DFT results

- C on Si's site near the interface of nitrided SiO2 on the polar faces of 4H-SiC, 0.9 Å into the amorphous SiO2 from interface 2, the C face, (000-1), of 4H-SiC against nitrided SiO2, at a site bonded to 1 C + 3 O: TASK (remark: one site in one model; one charge is only metastable; includes a wider rearrangement of the stack; its depth differs with its charge; the same calculation in HSE06 missed its lab check) defect level (+1/0) above E_V of 4H-SiC -1.35 eV, defect level (0/-1) above E_V of 4H-SiC 4.59 eV, defect level (0/-2) above E_V of 4H-SiC 3.07 eV